According to DFT (PBEsol), K5NaO2S (space group Cm) has a bulk modulus B_0 of 16 GPa.

At the hybrid DFT (HSE06) level, Sc₃CdGa₂ (space group P4/mmm) shows a bulk modulus B_0 of 79 GPa.

According to rVV10, Pd₃TeS₅ (space group Cm) has a bulk modulus B_0 of 43 GPa.

According to HSE12s+SOC, Y₃Au₂Ga (space group P4/mmm) has a bulk modulus B_0 of 80 GPa.

According to rVV10, Hf₂VSSe₅ (space group P3m1) has a bulk modulus B_0 of 38 GPa.

At the hybrid DFT (HSE06) level, AgInCl4 (space group I-4) (remark: doubtful: it relaxed to a cell whose proportions differ from the given one's by over 8%) shows a bulk modulus B_0 of 2 GPa.

At the DFT (PBEsol) level, AgAl2S3I (space group Cm) shows a bulk modulus B_0 of 41 GPa.

At the PET-OMat-S (machine-learned potential) level, SrMg₃Pd₂ (space group P6/mmm) shows a bulk modulus B_0 of 51 GPa.

At the DFT (PBEsol) level, W₂MoRu (space group Fm-3m) shows a bulk modulus B_0 of 311 GPa.

According to PET-OMat-S (machine-learned potential), CdNbCu₄ (space group F-43m) has a bulk modulus B_0 of 127 GPa.

At the DFT (PBEsol) level, ordered Zn₀.₇₅Cd₀.₂₅S₀.₂₅Se₀.₅Te₀.₂₅ (space group Pm) shows a bulk modulus B_0 of 58 GPa.

At the MACE-MPA-0 (machine-learned potential) level, ordered Mg₀.₅Zn₀.₅S₀.₂₅Te₀.₇₅ (space group Pmm2) shows a bulk modulus B_0 of 41 GPa.

At the hybrid DFT (HSE06) level, Be2Pb2P3Sb (space group C2) shows a bulk modulus B_0 of 65 GPa.

According to PET-OMAD-S (machine-learned potential), ordered Sc₀.₂₅Ga₀.₂₅Al₀.₅N (space group Pmm2) has a bulk modulus B_0 of 176 GPa.

At the DFT (PBEsol) level, CrPtS₂ (space group R-3m) shows a bulk modulus B_0 of 148 GPa.

According to Stillinger-Weber (force field), ordered ZnS₀.₂₅Se₀.₂₅Te₀.₅ (space group Cm) has a bulk modulus B_0 of 86 GPa.

According to DFT (PBEsol), KInCl₃ (space group R3) has a bulk modulus B_0 of 19 GPa.

At the PET-OMAD-S (machine-learned potential) level, Cs2MgPbS4 (space group I-42m) shows a bulk modulus B_0 of 21 GPa.

According to DFT (PBEsol), ordered Mg₀.₄Zn₀.₆Se (space group I4/mmm) has a bulk modulus B_0 of 74 GPa.

According to N12, NbAsP (space group C2/m) has a bulk modulus B_0 of 161 GPa.

According to hybrid DFT (HSE06), BaMgGa₂Al (space group I-4m2) has a bulk modulus B_0 of 48 GPa.

At the SevenNet-l3i5 (machine-learned potential) level, ScGa₃N₃As (space group P3m1) shows a bulk modulus B_0 of 102 GPa.

At the DFT (PBEsol) level, In₄Al₂PSb₅ (space group P3m1) shows a bulk modulus B_0 of 49 GPa.

At the PET-OMat-S (machine-learned potential) level, W₄Al₃ (space group I4/mmm) shows a bulk modulus B_0 of 195 GPa.